Computed values

Within DFT (r2SCAN), As2Ga3InN2 in #160 is found to have a formation energy of 0.0 eV/atom.